DFT results

[harmonic transition-state theory on RPBE//rev-vdW-DF2] BO* → B* + O* step on silicon-terminated C54-TiSi2(111) (remark: the surface itself rearranges): log10 of the forward rate coefficient in s⁻¹ at 200 °C = -2.7, log10 of the forward rate coefficient in s⁻¹ at 300 °C = -0.2, log10 of the forward rate coefficient in s⁻¹ at 400 °C = 1.5, log10 of the reverse reaction rate per site in s⁻¹ at unit coverages and 300 °C = 0.4
[r2SCAN+rVV10] MoS2 monolayer with an H adatom density of 2.9 nm⁻², 1.40 nm² surface cell (remark: from a provisional projection): ICOHP_avg,before of retained S–Mo back bonds for surface S that ends up bonded to 1 added H = -3.46 eV, post-modification mean ICOHP of surviving back bonds to Mo at surface S bonded to 1 added H = -2.05 eV
[HSE06 on r2SCAN geometries] amorphous oxide of Ga and Zn in the atomic ratio 1:2, Zn atom (neighbours O at 1.90, 1.91, 1.92 and 2.43 Å; nearest metal Ga at 2.96 Å; 4.39 Å from the defect) at an O vacancy (charge +1; the missing O was bonded to 3 Ga; nearest metals Ga at 1.6 Å, Ga at 1.9 Å, Ga at 2.4 Å, Zn at 3.5 Å and Zn at 3.7 Å) (remark: not checked against measurements; a learned potential made the glass; the isotropic part lacks core polarization; this form is never the stable one in HSE06): isotropic ⁶⁷Zn hyperfine coupling constant = 6.8 MHz, ⁶⁷Zn hyperfine tensor eigenvalue closest to zero = 6.2 MHz, ⁶⁷Zn hyperfine coupling Ayy (intermediate-magnitude principal value) = 6.5 MHz, ⁶⁷Zn hyperfine principal value (largest in magnitude) = 7.8 MHz
[r2SCAN-D4//ωB97X-D3(BJ)] ZrH2Cl2 → ZrH2Cl + Cl (gas phase) (remark: not checked against measurements; a structure keeps a stray imaginary mode): D_0 = 5.25 eV
[r2SCAN+rVV10//rev-vdW-DF2] dissociation of H from adsorbed BHOC(CH3)(CHC(CH3)(O)), leaving BOC(CH3)(CHC(CH3)(O))* with H* also adsorbed, at Cu(111) (remark: not checked against measurements): ΔrE for separately adsorbed species = -0.01 eV
[r2SCAN + a Boltzmann size-effect model] NiAs-type IrSn, (10-10) single crystal, transport along [-12-10], fully diffuse surface scattering (p = 0) (remark: not checked against measurements; its bulk resistivity comes from a calculation that missed its lab check): line resistivity at 295 K (5 nm CD, aspect ratio 1) = 29.5 μΩ cm, line resistivity at 295 K (10 nm CD, aspect ratio 1) = 18.5 μΩ cm, line resistivity at 295 K (20 nm CD, aspect ratio 1) = 13.0 μΩ cm
[LAK on r2SCAN geometries] amorphous In-Ga-Zn oxide (In:Ga:Zn = 2:2:1), H atom (neighbours Ga at 1.78 Å (which has 5 O), In at 2.02 Å (5 O); nearest O at 2.44 and 2.45 Å) at interstitial H (charge -1; as H on metal; nearest metals Ga at 1.8 Å, In at 2.0 Å, In at 2.7 Å, In at 3.0 Å and Ga at 3.0 Å) (remark: such values missed their lab check, which had only other elements; a learned potential made the glass; usually not the lowest form at this charge; the sign means little, as η is near 1): ²H quadrupolar coupling constant (C_Q) = 0.035 MHz, asymmetry parameter η of the electric field gradient tensor = 1
[LAK on r2SCAN geometries] InGaZnO4 (amorphous, low density, 5.53 g/cm³), O atom (bonded to 2 Ga and 1 Zn at 1.82 to 1.96 Å), defect-free quenched configuration #5 (remark: such values missed their lab check; a learned potential made the glass): ¹⁷O QCC (C_Q) = 4.82 MHz
[transition-state theory on rev-vdW-DF2//r2SCAN+rVV10] bare Mo(110), (1-ethyl-1,4-cyclohexadiene)(ethylbenzene)ruthenium adsorbed, 1.12 nm² cell (remark: this method missed its lab check on desorption; crowded by its periodic images; the adsorbed molecule has a nearly broken bond): Arrhenius activation energy for molecular desorption (250 °C) = 4.21 eV, log10 of the rate constant for non-dissociative desorption in s⁻¹ at 150 °C = -31.7, log10 of the rate constant for non-dissociative desorption in s⁻¹ at 250 °C = -22.1, log10 of the rate constant for non-dissociative desorption in s⁻¹ at 350 °C = -15.6, log10 of the rate constant for non-dissociative desorption in s⁻¹ at 450 °C = -10.9
[r2SCAN + transition-state theory with r2SCAN vibrations] Si adatom on the Si-terminated (210) surface of CsCl-type RuSi, lowest-energy termination, no surface reconstruction (remark: this method missed its lab check on pure metals' adatoms; this ideal face wouldn't be stable in equilibrium): log10 of the defect diffusion coefficient in cm²/s at 300 °C perpendicular to [001] = -11.7
[HSE] Si dangling bond (backed by three Si) near the interface of HfO2/nitrided SiO2 on Si(001), distance from interface 1 1.1 Å, within Si, upper (001) face adjoining SiO2 (remark: one site in one model; this method failed its lab check): (+1/0) charge transition level above the Si VBM = 0.40 eV, distance of the (+1/0) trap level below EC of Si = 0.72 eV, (+1/0) charge transition level above the a-SiO2 VBM = 4.17 eV, trap level (+1/0) below EC of a-SiO2 = 3.31 eV, (+1/0) charge transition level above the a-HfO2 VBM = 3.47 eV, trap level (+1/0) below EC of a-HfO2 = 2.09 eV
[r2SCAN-D4//ωB97X-D3(BJ)] gaseous BMe2(StBu), name: (tert-butanethiolato)dimethylborane (remark: not checked against measurements; the ion is at best metastable): adiabatic electron affinity EA_ad = -0.38 eV, vertical electron detachment energy of the anion = 0.53 eV